First-principles data

ZnPbO2 (P4mm, No. 99), under uniaxial strain of +1.2% in the [110] direction by mBJ => calculated minimum direct energy gap 3.012 eV
AlGaTe2, 2D form, +1.6% in-plane biaxial strain by GGA-PBEsol (remark: doubtful) => IP 5.49 eV
MoTiN2 (P-3m1, No. 164) by MACE-MPA-0 (machine-learned potential) => V/N 9.9 Å³/atom
rutile-type RuO2, -1.2% isotropic strain within the (001) plane by DFT-LDA => N(E) within ~0.2 eV of E_F 0.539 states/eV per atom